Computed values

PBE run on InAlO3 (Cm), under uniaxial strain of -2.25% in the [001] direction, other dimensions fixed finished: strain energy per atom = 5.655 meV/atom, uniaxial stress (+ tensile, − compressive) = -6.702 GPa
MACE-MPA-0 (machine-learned potential) run on Ru6Rh7Co (P3m1), ε_biax = +2% in the (0001) plane finished: strain energy per atom = 20.44 meV/atom, mean biaxial stress (tension positive) = 11.22 GPa
PET-OMat-S (machine-learned potential) run on Sn2GeSi (Pmm2), +3% biaxial strain in the (001) plane finished: strain energy per atom = 12.03 meV/atom, mean biaxial stress (tension positive) = 2.212 GPa
PBE run on Cs2GeI6 (Fm-3m), -3.6% uniaxial strain along [110] finished: strain energy per atom = 1.909 meV/atom, uniaxial stress (+ tensile, − compressive) = -0.431 GPa
PET-OMAD-S (machine-learned potential) run on InP, strained +2.4% in shear between [110] and [001] finished: strain energy per atom = 2.029 meV/atom, shear stress = 1.045 GPa
PBE run on MgSiO3 ilmenite, ε_biax = -1.5% in the (0001) plane finished: strain energy per atom = 6.901 meV/atom, mean biaxial stress (tension positive) = -8.339 GPa
PBEsol run on ordered Ta0.5Nb0.5P (Imm2), ε_biax = +1% in the (100) plane finished: strain energy per atom = 3.213 meV/atom, mean biaxial stress (tension positive) = 3.314 GPa
MACE-MPA-0 (machine-learned potential) run on Ge5Si (P3m1), +1.5% biaxial strain in the (11-20) plane finished: strain energy per atom = 4.886 meV/atom, mean biaxial stress (tension positive) = 2.231 GPa
r2SCAN run on tetragonal perovskite BaTiO3, +1% biaxial strain in (100), no Poisson relaxation finished: strain energy per atom = 2.334 meV/atom, mean biaxial stress (tension positive) = 2.784 GPa
rigid-ion Morse (force field) run on BaSrZr2O6 (P4/mmm), +3.6% biaxial strain in the (001) plane finished: strain energy per atom = 44.18 meV/atom, mean biaxial stress (tension positive) = 12.24 GPa
bond-order (force field) run on ZnTe, +2.25% biaxial strain in (001), no Poisson relaxation finished: strain energy per atom = 9.867 meV/atom, mean biaxial stress (tension positive) = 2.368 GPa
AM05 run on ordered Ga0.5Al0.5As (P3m1), ε_biax = +1% in the (0001) plane finished: strain energy per atom = 2.080 meV/atom, mean biaxial stress (tension positive) = 1.538 GPa
PBE run on TiNbCo4Al2 (P-4m2), ε_biax = -1% in the (001) plane finished: strain energy per atom = 2.387 meV/atom, mean biaxial stress (tension positive) = -2.837 GPa
SevenNet-l3i5 (machine-learned potential) run on AgCuIn4 (I422), ε_biax = -3% in the (110) plane finished: strain energy per atom = 6.064 meV/atom, mean biaxial stress (tension positive) = -1.589 GPa
MACE-MPA-0 (machine-learned potential) run on FeRuCo3Ni3 (P-4m2), under uniaxial strain of +2% in the [100] direction, other dimensions fixed finished: strain energy per atom = 3.943 meV/atom, uniaxial stress (+ tensile, − compressive) = 5.445 GPa
PBEsol run on Nb3AsP2 (Cm), +2% biaxial strain in the (010) plane, other dimensions held finished: strain energy per atom = 15.73 meV/atom, mean biaxial stress (tension positive) = 7.662 GPa